| formula | functional | remark | D_0 [eV] |
|---|---|---|---|
| the gas-phase dissociation CrO2I2 → CrOI2 + O | r2SCAN-D4//ωB97X-D3(BJ) | not checked against measurements; the double hybrid and the other functionals disagree | 4.82 |